DFT results

According to r²SCAN, an O atom (bonded to 1 In, 1 Ga and 1 Zn; to 2 In, 1 Ga and 1 Zn without the defect; 2.52 Å from the defect) at an O vacancy with one H 2.9 Å away (charge -1; as H on metal; the missing O was bonded to 2 In, 1 Ga and 1 Zn; the metals nearest to the vacant site are Ga at 1.6 Å, In at 1.9 Å, Zn at 2.3 Å, In at 2.3 Å and Zn at 3.0 Å) in a-InGaZnO (In:Ga:Zn = 2:1:1) (remark: such values missed their lab check; a learned potential made the glass; it may ionize in a larger cell; metals trap two of the electrons, and in HSE06 such forms are almost never as stable as charge +1) has an oxygen-17 quadrupolar coupling C_Q of 5.79 MHz and an EFG asymmetry parameter η of 0.46. According to r2SCAN with semicore states, an O atom (bonded to 3 Ga at 1.85 to 1.94 Å) in a-InGaO (In:Ga = 1:2) (defect-free, quenched sample 7) (remark: such values missed their lab check; a learned potential made the glass) has an oxygen-17 quadrupolar coupling C_Q of 6.17 MHz. At the HSE06 on r2SCAN geometries level, an O atom (neighbours In at 2.11 Å (which has 5 O), In at 2.20 Å (5 O), In at 2.21 Å (5 O), In at 2.30 Å (4 O); 2.7 Å from the defect) at an O vacancy (charge 0; the missing O was bonded to 4 In; nearest metals In at 1.5 Å, In at 1.9 Å, In at 2.4 Å, In at 2.6 Å and In at 3.7 Å) in a-InGaZnO (In:Ga:Zn = 10:1:1) (remark: such values missed their lab check; a learned potential made the glass; includes a lasting rearrangement of the glass) shows an oxygen-17 quadrupolar coupling C_Q of 3.49 MHz and an EFG asymmetry parameter η of 0.56. At the r²SCAN level, an O atom (bonded to 1 In and 2 Ga; 3.29 Å from the defect) at an O vacancy (charge +2; the missing O was bonded to 2 In and 2 Ga; nearest metals Ga at 2.2 Å, Ga at 2.3 Å, In at 2.3 Å, In at 2.4 Å and Ga at 3.6 Å) in amorphous In-Ga oxide (In:Ga = 3:1) (remark: such values missed their lab check; a learned potential made the glass; the sign means little, as η is near 1) shows an oxygen-17 quadrupolar coupling C_Q of -5.07 MHz and an EFG asymmetry parameter η of 0.90. At the HSE06 on r2SCAN geometries level, an O atom (bonded to 3 Ga; 2.89 Å from the defect) at an O vacancy holding one H (charge +1; as H on metal; the missing O was bonded to 3 Ga; nearest metals Ga at 1.7 Å, Ga at 2.1 Å, Ga at 2.2 Å, Ga at 3.4 Å and Ga at 3.6 Å) in amorphous In-Ga oxide (In:Ga = 1:5) (remark: such values missed their lab check; a learned potential made the glass; the structure isn't a minimum in HSE06) shows an oxygen-17 quadrupolar coupling C_Q of 6.28 MHz. At the HSE06 on r2SCAN geometries level, an O atom (neighbours Ga at 1.93 Å (which has 4 O), Ga at 2.01 Å (4 O), Zn at 2.10 Å (4 O), Zn at 2.12 Å (4 O); 2.54 Å from the defect) at an O vacancy (charge +2; the missing O was bonded to 2 Ga and 1 Zn; nearest metals Ga at 2.0 Å, Ga at 2.4 Å, Zn at 2.9 Å, Ga at 3.0 Å and Zn at 3.7 Å) in a-GaZnO (Ga:Zn = 2:1) (remark: such values missed their lab check; a learned potential made the glass; includes a lasting rearrangement of the glass) shows an oxygen-17 quadrupolar coupling C_Q of 2.48 MHz and an EFG asymmetry parameter η of 0.39. According to HSE06 on r2SCAN geometries, an O atom (bonded to 1 In, 1 Ga and 1 Zn; 3.49 Å from the defect) at an O vacancy holding one H (charge -1; as H on metal; the missing O was bonded to 1 In, 2 Ga and 1 Zn; nearest metals Ga at 1.5 Å, Zn at 1.7 Å, In at 2.4 Å, Ga at 2.5 Å and Ga at 2.9 Å) in amorphous InGaZnO4 (a-InGaZnO4) (remark: such values missed their lab check; a learned potential made the glass; it may ionize in a larger cell; metals trap two of the electrons, and in HSE06 such forms are almost never as stable as charge +1) has an oxygen-17 quadrupolar coupling C_Q of 5.64 MHz. At the HSE06 on r2SCAN geometries level, an O atom (bonded to 2 In, 1 Ga and 1 Zn; 2.49 Å from the defect) at an O vacancy with one H 3.5 Å away (charge -1; as H on metal; the missing O was bonded to 1 In, 1 Ga and 1 Zn; the metals nearest to the vacant site are Zn at 1.7 Å, In at 1.9 Å, In at 2.4 Å, Zn at 3.3 Å and In at 3.4 Å) in a-InGaZnO (In:Ga:Zn = 2:1:2) (remark: such values missed their lab check; a learned potential made the glass; it may ionize in a larger cell; metals trap two of the electrons, and in HSE06 such forms are almost never as stable as charge +1) shows an oxygen-17 quadrupolar coupling C_Q of 4.31 MHz. At the HSE06 on r2SCAN geometries level, an O atom (bonded to 1 In, 1 Ga and 2 Zn; 2.98 Å from the defect) at an O vacancy holding one H (charge +1; as H on metal; the missing O was bonded to 1 In, 1 Ga and 1 Zn; nearest metals Zn at 2.0 Å, Ga at 2.0 Å, In at 2.9 Å, Ga at 3.1 Å and Ga at 3.2 Å) in amorphous In-Ga-Zn oxide (In:Ga:Zn = 1:2:1) (remark: such values missed their lab check; a learned potential made the glass) shows an oxygen-17 quadrupolar coupling C_Q of 3.16 MHz. At the HSE06 on r2SCAN geometries level, an O atom (bonded to 1 In, 1 Ga and 2 Zn; 3.74 Å from the defect) at interstitial H (charge +1; as a hydroxyl; nearest metals Ga at 2.5 Å, Ga at 2.5 Å, Ga at 3.3 Å, Zn at 3.4 Å and Ga at 3.5 Å) in a-InGaZnO (In:Ga:Zn = 1:3:2) (remark: such values missed their lab check; a learned potential made the glass; the sign means little, as η is near 1) shows an oxygen-17 quadrupolar coupling C_Q of -2.10 MHz. At the r2SCAN with semicore states level, an O atom (bonded to 3 Ga and 1 Zn at 1.88 to 2.12 Å) in amorphous Ga-Zn oxide (Ga:Zn = 1:2) (defect-free, quenched sample 4) (remark: such values missed their lab check; a learned potential made the glass) shows an oxygen-17 quadrupolar coupling C_Q of 2.89 MHz. At the LAK on r2SCAN geometries level, an O atom (bonded to 2 In and 1 Ga at 1.86 to 2.18 Å) in a-InGaO (In:Ga = 1:1) (defect-free, quenched sample 7) (remark: such values missed their lab check; a learned potential made the glass) shows an oxygen-17 quadrupolar coupling C_Q of 4.61 MHz. At the LAK on r2SCAN geometries level, an O atom (bonded to 1 In and 3 Zn; 3.61 Å from the defect) at interstitial H (charge +1; as a hydroxyl; nearest metals In at 2.6 Å, In at 2.7 Å, In at 2.7 Å, Zn at 2.8 Å and In at 2.9 Å) in amorphous In-Zn oxide (In:Zn = 2:1) (remark: such values missed their lab check; a learned potential made the glass; includes a lasting rearrangement of the glass) shows an oxygen-17 quadrupolar coupling C_Q of -2.73 MHz. According to HSE06 on r2SCAN geometries, an O atom (bonded to 3 Ga; 2.48 Å from the defect) at an O vacancy holding one H (charge -1; as H on metal; the missing O was bonded to 3 Ga; nearest metals Ga at 1.9 Å, Ga at 2.0 Å, Ga at 2.2 Å, Ga at 3.0 Å and Ga at 3.2 Å) in amorphous Ga2O3 (a-Ga2O3) (remark: such values missed their lab check; a learned potential made the glass; metals trap two of the electrons) has an oxygen-17 quadrupolar coupling C_Q of 5.20 MHz. At the LAK on r2SCAN geometries level, an O atom (bonded to 3 In and 1 Zn at 1.96 to 2.37 Å) in a-InGaZnO (In:Ga:Zn = 2:1:3) (defect-free, quenched sample 6) (remark: such values missed their lab check; a learned potential made the glass) shows an oxygen-17 quadrupolar coupling C_Q of 2.55 MHz. According to r²SCAN, an O atom (bonded to 1 In and 2 Ga; to 2 In and 2 Ga without the defect; 2.32 Å from the defect) at an O vacancy holding two H (charge 0; as two H on metals; the missing O was bonded to 2 In, 1 Ga and 1 Zn; nearest metals Zn at 1.7 Å, Ga at 2.0 Å, In at 2.8 Å, In at 2.8 Å and In at 3.2 Å) in a-InGaZnO (In:Ga:Zn = 3:2:1) (remark: such values missed their lab check; a learned potential made the glass; includes a lasting rearrangement of the glass) has an oxygen-17 quadrupolar coupling C_Q of 3.89 MHz and an EFG asymmetry parameter η of 0.85. At the LAK on r2SCAN geometries level, an O atom (bonded to 1 In, 1 Ga and 2 Zn at 1.94 to 2.27 Å) in a-InGaZnO (In:Ga:Zn = 1:3:6) (defect-free, quenched sample 5) (remark: such values missed their lab check; a learned potential made the glass) shows an oxygen-17 quadrupolar coupling C_Q of -2.39 MHz. At the r2SCAN with semicore states level, an O atom (bonded to 1 In, 1 Ga and 1 Zn at 1.86 to 2.20 Å) in amorphous In-Ga-Zn oxide (In:Ga:Zn = 1:4:1) (defect-free, quenched sample 3) (remark: such values missed their lab check; a learned potential made the glass; the sign means little, as η is near 1) shows an oxygen-17 quadrupolar coupling C_Q of 5.06 MHz. At the HSE06 on r2SCAN geometries level, an O atom (bonded to 2 Ga and 1 Zn; 2.73 Å from the defect) at an O vacancy holding two H (charge +2; as one H on metal and a hydroxyl; the missing O was bonded to 3 Ga; nearest metals Ga at 1.8 Å, Ga at 1.8 Å, Ga at 2.5 Å, Ga at 3.3 Å and Ga at 3.4 Å) in amorphous Ga-Zn oxide (Ga:Zn = 5:1) (remark: such values missed their lab check; a learned potential made the glass) shows an oxygen-17 quadrupolar coupling C_Q of 5.89 MHz. According to r²SCAN, an O atom (bonded to 1 Ga and 2 Zn; 2.82 Å from the defect) at an O vacancy holding one H (charge +1; as H on metal; the missing O was bonded to 2 Ga and 1 Zn; nearest metals Ga at 1.9 Å, Ga at 2.0 Å, Zn at 2.6 Å, Zn at 3.0 Å and Zn at 3.4 Å) in amorphous Ga-Zn oxide (Ga:Zn = 1:5) (remark: such values missed their lab check; a learned potential made the glass) has an oxygen-17 quadrupolar coupling C_Q of 5.35 MHz and an EFG asymmetry parameter η of 0.54. According to r²SCAN, an O atom (bonded to 3 Ga; 3.25 Å from the defect) at interstitial H (charge -1; as a hydroxyl; nearest metals Zn at 2.4 Å, Zn at 2.5 Å, Ga at 2.6 Å, Ga at 2.8 Å and Zn at 3.0 Å) in amorphous Ga-Zn oxide (Ga:Zn = 1:1) (remark: such values missed their lab check; a learned potential made the glass; metals trap two of the electrons; includes a lasting rearrangement of the glass) has an oxygen-17 quadrupolar coupling C_Q of 6.18 MHz and an EFG asymmetry parameter η of 0.14. According to LAK on r2SCAN geometries, an O atom (bonded to 2 In and 2 Zn at 1.90 to 2.18 Å) in a-InGaZnO (In:Ga:Zn = 5:1:3) (defect-free, quenched sample 6) (remark: such values missed their lab check; a learned potential made the glass) has an oxygen-17 quadrupolar coupling C_Q of 1.11 MHz. At the LAK on r2SCAN geometries level, an O atom (bonded to 1 In and 3 Zn; 3.13 Å from the defect) at an O vacancy with one H 2.2 Å away (charge -1; as H on metal; the missing O was bonded to 4 Zn; the metals nearest to the vacant site are Zn at 1.6 Å, Zn at 1.6 Å, Zn at 1.9 Å, Zn at 2.3 Å and Zn at 3.4 Å) in a-InZnO (In:Zn = 1:5) (remark: such values missed their lab check; a learned potential made the glass; it may ionize in a larger cell; metals trap two of the electrons, and in HSE06 such forms are almost never as stable as charge +1) shows an oxygen-17 quadrupolar coupling C_Q of -2.17 MHz. According to LAK on r2SCAN geometries, an O atom (neighbours Ga at 1.87 Å (which has 4 O), Ga at 1.88 Å (4 O), In at 2.09 Å (4 O); 3.1 Å from the defect) at an O vacancy holding one H (charge +1; as H on metal; the missing O was bonded to 2 In and 2 Ga; nearest metals Ga at 1.9 Å, Ga at 2.4 Å, In at 2.4 Å, In at 2.8 Å and In at 3.4 Å) in a-InGaZnO (In:Ga:Zn = 2:3:1) (remark: such values missed their lab check; a learned potential made the glass) has an oxygen-17 quadrupolar coupling C_Q of 5.49 MHz and an EFG asymmetry parameter η of 0.26.